DFT results

- HfZrCSi [P4/mmm]: SevenNet-0 (machine-learned potential) E_f -0.33 eV/atom
- BiAs3Se3O4 [Amm2]: SevenNet-l3i5 (machine-learned potential) E_f -0.55 eV/atom
- tetragonal Ag1 Cu1 Hf2 [No. 99]: BLYP (remark: doubtful: it includes the strain energy of another functional's geometry) E_f -0.10 eV/atom
- trigonal As3 Ca3 Cu6 P1 Sb2 [No. 157]: vdW-DF3-opt1 (remark: doubtful: it includes the strain energy of another functional's geometry) E_f -0.40 eV/atom
- tetragonal Au1 Nb1 Rh1 [No. 107]: r²SCAN E_f -0.36 eV/atom
- orthorhombic B2 Ni3 Pd1 [No. 42]: PET-OMat-S (machine-learned potential) E_f -0.17 eV/atom
- Sr2In3Bi2 [C2/m]: N12 (remark: doubtful: it includes the strain energy of another functional's geometry) E_f -0.34 eV/atom
- orthorhombic Ba1 Ca1 Pb1 [No. 62]: GGA-PBEsol E_f -0.63 eV/atom